DFT results

When Hg$_{2}$Zn$_{2}$Se$_{3}$Te in R3m, no. 160 is calculated with r2SCAN meta-GGA, the lowest ω$_{opt}$(Γ) (< 0 if imaginary) is 18.08 cm-1.
We ran DFT (PBEsol) on Cs$_{2}$KRuH$_{6}$ in Fm-3m, no. 225 and found that its lowest ω$_{opt}$(Γ) (< 0 if imaginary) is 66.15 cm-1.
When CdZnHg$_{2}$STe$_{3}$ in Amm2, no. 38 (-2.4% (001) biaxial strain, out-of-plane dimension fixed) is calculated with Stillinger-Weber (force field), the lowest ω$_{opt}$(Γ) (< 0 if imaginary) is 44.81 cm-1.
We ran r²SCAN+D3(BJ)-ATM on Sr$_{3}$VAsO$_{8}$ in R3m, no. 160 and found that its lowest ω$_{opt}$(Γ) (< 0 if imaginary) is -52.03 cm-1, its average high-frequency dielectric constant is 3.388, its polarization-averaged long-wavelength refractive index is 1.841 and its refractive index difference n$_{e}$ − n$_{o}$ is 0.015.
When Na$_{2}$CrOCl$_{5}$ in Cm, no. 8 is calculated with PET-OMat-S (machine-learned potential), the lowest ω$_{opt}$(Γ) (< 0 if imaginary) is 15.71 cm-1.
We ran r2SCAN meta-GGA on Ga$_{5}$N$_{3}$P$_{2}$ in R3m, no. 160 and found that its lowest ω$_{opt}$(Γ) (< 0 if imaginary) is 66.20 cm-1.
When AlB2-type titanium diboride in P6/mmm, no. 191 (+2.4% (10-10) biaxial strain, out-of-plane dimension fixed) is calculated with r2SCAN meta-GGA, the lowest ω$_{opt}$(Γ) (< 0 if imaginary) is 471.3 cm-1.
When AgTl$_{2}$AsS$_{2}$ in I-4m2, no. 119 (at 1 GPa) is calculated with r2SCAN meta-GGA, the lowest ω$_{opt}$(Γ) (< 0 if imaginary) is 21.50 cm-1.